Computed values

| Formula | System | Functional | Remark | Result |
|---|---|---|---|---|
| NiAl(110)-supported Zn_2 cluster (bare support) | most stable three-dimensional or standing geometry | r²SCAN+rVV10 | - | smallest Zn-Zn separation within the cluster 2.45 Å; d_min to surface Ni 2.35 Å; total Bader charge of the cluster 0.09 e; net spin magnetisation of the cluster by Hirshfeld partitioning 0.0 μ_B; cluster–support adhesion energy, E_adh (gas-phase cluster fixed in the adsorbed geometry as reference, positive for binding) 2.30 eV |
| a 4-atom Zn cluster on Ag(111) | lowest heaped or upright form | r²SCAN+rVV10 | - | smallest Zn-Zn separation within the cluster 2.48 Å; d_min to surface Ag 2.61 Å; total Bader charge of the cluster 0.45 e; net spin magnetisation of the cluster by Hirshfeld partitioning 0.0 μ_B; cluster–support adhesion energy, E_adh (gas-phase cluster fixed in the adsorbed geometry as reference, positive for binding) 3.58 eV |
| a 5-atom Zn cluster on bare TiN(100) | lowest flat-lying form | r²SCAN+rVV10 | - | smallest Zn-Zn separation within the cluster 2.39 Å; d_min to surface N 2.13 Å; total Bader charge of the cluster -0.29 e; net spin magnetisation of the cluster by Hirshfeld partitioning 0.0 μ_B; cluster–support adhesion energy, E_adh (gas-phase cluster fixed in the adsorbed geometry as reference, positive for binding) 3.85 eV |
| Zn_2 on Ru(0001)-(2×2)-O (0.25 ML, hcp sites) | most stable three-dimensional or standing geometry | r²SCAN+rVV10 | the slab's magnetism may be an artefact | smallest Zn-Zn separation within the cluster 2.43 Å; d_min to surface Ru 2.54 Å; total Bader charge of the cluster 0.45 e; net spin magnetisation of the cluster by Hirshfeld partitioning 0.0 μ_B; cluster–support adhesion energy, E_adh (gas-phase cluster fixed in the adsorbed geometry as reference, positive for binding) 2.33 eV |
| TaC(100)-supported Zn_6 cluster (bare support) | most favorable lying-down configuration | r²SCAN+rVV10 | - | smallest Zn-Zn separation within the cluster 2.60 Å; d_min to surface C 2.16 Å; total Bader charge of the cluster 0.42 e; net spin magnetisation of the cluster by Hirshfeld partitioning 0.0 μ_B; cluster–support adhesion energy, E_adh (gas-phase cluster fixed in the adsorbed geometry as reference, positive for binding) 7.25 eV |
| a 3-atom Zn cluster on Cu(100) | lowest heaped or upright form | r²SCAN+rVV10 | - | smallest Zn-Zn separation within the cluster 2.56 Å; d_min to surface Cu 2.42 Å; total Bader charge of the cluster 0.27 e; net spin magnetisation of the cluster by Hirshfeld partitioning 0.0 μ_B; cluster–support adhesion energy, E_adh (gas-phase cluster fixed in the adsorbed geometry as reference, positive for binding) 3.78 eV |
| 6-atom Zn cluster on Si(100)-(2×1):H with one H on each dimer atom | most stable three-dimensional or standing geometry | r²SCAN+rVV10 | - | smallest Zn-Zn separation within the cluster 2.45 Å; d_min to surface H 2.33 Å; total Bader charge of the cluster 0.42 e; net spin magnetisation of the cluster by Hirshfeld partitioning 0.0 μ_B; cluster–support adhesion energy, E_adh (gas-phase cluster fixed in the adsorbed geometry as reference, positive for binding) 2.09 eV |